{"compound": "LuO4Sb", "space_group": "P2_12_12", "method": "WC", "effective mass of electrons [m₀]": 0.33}
{"compound": "Cs3La3Si2I4", "space_group": "Cc", "system": "+0.5% biaxial strain in the (001) plane", "method": "DFT-PBE", "cell volume per atom [Å^3/atom]": 46.4}